Computed values

* RbNaAl2(CN2)4 (P21212): r2SCAN meta-GGA bulk modulus 91 GPa
* KSrBi2O6 (#121): r2SCAN meta-GGA bulk modulus 118 GPa
* Li2ZnGa (#216): r2SCAN meta-GGA bulk modulus 51 GPa
* Mg10N (#12): r2SCAN meta-GGA bulk modulus 44 GPa
* Li2TiO3 (#70): r²SCAN+U bulk modulus 123 GPa
* Ti2SiC MAX phase: r2SCAN meta-GGA bulk modulus 174 GPa
* TlAlSiO4 (#62): r2SCAN meta-GGA bulk modulus 64 GPa
* La4Mg2N4S (P-3m1): r²SCAN+rVV10 bulk modulus 116 GPa
* pyrochlore Y2Hf2O7 (Fd-3m): r2SCAN meta-GGA bulk modulus 182 GPa
* HfSiTe (#129): r²SCAN+rVV10 bulk modulus 54 GPa
* KVCl6 (#82): r²SCAN+rVV10 bulk modulus 13 GPa
* VMnCo4Ge2 (#38): r2SCAN meta-GGA bulk modulus 201 GPa